Computed values

Crystal & Space group & Functional & Density [g/cm³] & Energy above competing phases [meV/atom] & Cohesive energy [eV/atom] \\
\hline
Cu$_3$TaTeSe$_3$ & R3m & r2SCAN+rVV10 & 6.63 & -1 & 4.42 \\